Simulation summary

Task: estimate the r2SCAN+rVV10 result for W₂S₅ [R3̄m].
Answer: energy of formation -0.50 eV/atom

Q: What does r2SCAN+U give for FeSrSi₂O₆ [C222₁]?
A: The density is 3.50 g/cm³ and the energy above competing phases is 24 meV/atom.

Task: estimate the r2SCAN+U result for RhMnLiO₄ [P3₁21].
Answer: bulk modulus 135 GPa

Task: estimate the r2SCAN result for corundum-type In₂O₃.
Answer: density 7.23 g/cm³, energy above competing phases 21 meV/atom and cohesive energy 4.49 eV/atom
Measurements on In2O3 (R-3c) find a density of 7.311 g/cm³ (hexagonal). Measurements on In2O3 (Ia-3) find a cohesive energy of 4.49 eV per atom.

Task: estimate the r2SCAN+rVV10 result for SbSiTe4 [P-3].
Answer: energy of formation -0.06 eV/atom

Task: estimate the r2SCAN+rVV10 result for Ti₃S₄F [P6₃/mmc] (remark: the magnetic order is undecided).
Answer: largest atomic moment 1.15 μB, magnetisation 0.00 T, size of the spin polarisation at Fermi level 0.00 % and lead of parallel spins over the best other order -2 meV per magnetic atom

Q: What does r2SCAN give for Mo₁₁Si₅ [I422] (non-spin-polarized)?
A: The volume is 14.7 Å³/atom.

Q: What does r2SCAN give for BaLaTaVO6 [F-43m]?
A: The net moment is 0.00 μB/atom.

Q: What does r2SCAN give for NbBa₃O₆ [P1] (remark: the magnetic order is undecided)?
A: The largest atomic moment is 0.53 μB, the magnetisation is 0.07 T and the lead of parallel spins over the best other order is 0.0 meV per magnetic atom.

Task: estimate the PBEsol+DMFT at 600 K result for CoGeS3 [Cc] (double counting: following, bands: pbesol, kelvin: 600).
Answer: magnetic ions' share of the states at the poorer edge of the gap by DMFT, taken as 0 if there is no gap or a wide band sets it 37 %

Q: What does r2SCAN give for MnZr₃C [P4/nmm]?
A: The volume is 17.7 Å³/atom.

Q: What does r2SCAN+rVV10 give for Bi₃SrBa₂Cs₃ [Amm2]?
A: The energy of formation is -0.82 eV/atom.